First-principles data

Within HSE06+D3, Cd5InSb2As3 in Cc is found to have a mean atomic volume of 24.8 Å³/atom.

hexagonal dysprosium orthoferrite in P63cm was studied in r²SCAN, where its rigidity modulus equals 75 GPa and its Young's modulus (Y) equals 196 GPa.